Computed values

TiPtIn [P63/mmc] by MACE-MPA-0 (machine-learned potential) → ΔHf -0.55 eV atom⁻¹
SnS2 [I-42d] by mBJ → CBM effective mass 0.61 m₀
Hf6SnGeN2 [Amm2], 1 + 1 superlattice by DFT (r2SCAN) → ΔHf -1.14 eV atom⁻¹
NbHfSeSTe2 [P3m1], 2 + 2 superlattice by rMGGAC → calculated energy gap 0.00 eV
Ni2SnTe2, sheet, two layers, turned 180°, Te over Te by HSE06+D3(BJ) → calculated energy gap 0.00 eV
Al2TiCd [P4/mmm] by DFT (r2SCAN) → ΔHf -0.26 eV atom⁻¹
Cu2Ni2NbTi [P-3m1] by rev-vdW-DF2 → average DOS within approximately ±0.4 eV of the Fermi level 0.903 states/eV per atom
Al3Ni2CoRu2 [R3m] by MS0 (remark: doubtful: it includes the strain energy of another functional's geometry) → ΔHf -0.51 eV atom⁻¹